crystal & case & functional & remark & result \\
\hline
gaseous Zn(NHtBu)⁺ & singlet, cation of: (tert-butylamido)zinc & ωB97X-D3(BJ) & the ion is at best metastable & distance between Zn and N 1.845 Å \\
the transition state of the gas-phase ligand exchange SiH3N(CH3)2 + Zn(C2H5)2 → SiH3CH2CH3 + Zn(N(CH3)2)(C2H5) & singlet path & ωB97X-D3(BJ) & - & incipient Zn–N bond distance 2.01 Å; Mayer's bond order for the nascent zinc-nitrogen bond 0.46 \\
gaseous Zn(NHtBu) & name: (tert-butylamido)zinc & ωB97X-D3(BJ) & - & distance between Zn and N 1.876 Å \\